DFT results

## Li-substituted ZnSe (F-43m, Zn-site dopant fraction 6.25%, dopant concentration 1.4×10²¹ cm⁻³), periodic charge-neutral doping, pristine r2SCAN lattice constants, SOC not included
LAK on r2SCAN geometries results
remark: not checked against measurements
root-mean-square matrix element for hole scattering by dopants, multiplied by the cell volume, at wavevector transfer 0.78 Å⁻¹ and 0.21 eV from the band edge: 29 eV Å³

## SiGe (space group F-43m) doped with 7.3×10²⁰ cm⁻³ V occupying 3.12% of the Si sublattice, ordered alloy, neutral dopants in a periodic supercell, undoped r2SCAN lattice parameters, without SOC
HSE06 on r2SCAN geometries results
remark: not checked against measurements
root-mean-square matrix element for hole scattering by dopants, multiplied by the cell volume, at wavevector transfer 0.57 Å⁻¹ and 0.34 eV from the band edge: 78 eV Å³

## GaSb (space group F-43m) doped with 2.7×10²⁰ cm⁻³ Zn occupying 1.56% of the Ga sublattice, non-SOC calculation, ordered array of charge-neutral dopants, undoped r2SCAN+rVV10 cell parameters
LAK on r2SCAN geometries results
remark: not checked against measurements
root-mean-square matrix element for hole scattering by dopants, multiplied by the cell volume, at wavevector transfer 0.45 Å⁻¹ and 0.22 eV from the band edge: 46 eV Å³

## CdTe (F-43m) with Cu on 3.12% of the Cd sites (4.5×10²⁰ cm⁻³), periodic array of neutral dopants, at the undoped r2SCAN+rVV10 lattice, no spin-orbit coupling
LAK on r2SCAN geometries results
remark: not checked against measurements
root-mean-square matrix element for hole scattering by dopants, multiplied by the cell volume, at wavevector transfer 0.48 Å⁻¹ and 0.18 eV from the band edge: 130 eV Å³